DFT results

[HLE17] Al4InGaP4As2 in Cm, no. 8: hole effective mass (harmonic mean over directions) = 0.321 m_e
[PBEsol] RuAu3Al4 in P4/mmm, no. 123: atomic volume = 15 Å^3/atom
[rev-vdW-DF2] Ga2TeS in R3m, no. 160, -2% uniaxial strain along [1-100] (remark: doubtful): hole effective mass (harmonic mean over directions) = 0.331 m_e
[HSEsol] Sc2OsCu in P4/mmm, no. 123: atomic volume = 17 Å^3/atom
[PBEsol] Ag2InO4 in I41/a, no. 88: theoretical band gap = 0.0 eV
[AM05] Li2LuMnSe4 in P2/m, no. 10 (remark: doubtful: it includes the strain energy of another functional's geometry): E_f = -1.2 eV per atom
[LDA] SrPdH6 in R-3m, no. 166: theoretical lowest direct bandgap = 1.986 eV
[r2SCAN] Ti6Ge2Ta in P-62m: electronic density of states near the Fermi level (within about 0.2 eV) = 0.758 states/eV per atom, G_Hill = 57.62 GPa, Young's modulus (Voigt–Reuss–Hill average) = 150.0 GPa, elastic stiffness constant C11 = 214.1 GPa, elastic stiffness constant C12 = 94.05 GPa, elastic stiffness constant C13 = 101.6 GPa